DFT results

Formula & Space group & Theory & Result \\
\hline
LiScHf$_2$O$_6$ & R3 & DFT-PBEsol & static ε$_r$ 21.0 \\
Sr3CaAu6Ag2 & F222 & GAM & computed energy band gap 0.00 eV \\